DFT-r2SCAN predicts that MgZn2O3 (Immm) has a volume per atom of 9.6 Å³ per atom.